DFT results

MgCdSeS (Pmm2); r²SCAN; atomic volume 20.5 Å3/atom